Formula  Symmetry  Case  Functional  Result
HfTi2GeO8  Cmmm  -  PBEsol  formation energy -2.8 eV/atom
CaIrO3-type magnesium metagermanate  -  +2.25% uniaxial deformation along [010], cell otherwise fixed  optB88-vdW  strain energy 4.468 meV atom⁻¹; uniaxial stress (+ tensile, − compressive) 7.100 GPa